DFT results

Crystal; Space group; Case; Theory; Result
TiSi4C5; Cm; P_Si center (site 4 of 4), 1 of 12 replaced; rev-vdW-DF2; "calculated largest gap near EF 1.373 eV; calculated energy of the lowest unoccupied state relative to the highest occupied state 0.000 eV"
LuLiSTe; P3m1; Cl_Te center, 1 of 9 replaced; hybrid DFT (HSE06); "calculated largest gap near EF 2.226 eV; largest on-site spin moment 0.083 μB"
ScSbSeTe2; -; As_Se center in a sheet, 1 of 4 replaced; hybrid DFT (HSE06); "calculated largest gap near EF 1.084 eV; calculated energy of the lowest unoccupied state relative to the highest occupied state 0.000 eV"
AlIn5P5As; Cm; -; DFT (r2SCAN); "calculated largest gap near EF 1.177 eV; calculated energy of the lowest unoccupied state relative to the highest occupied state 1.177 eV"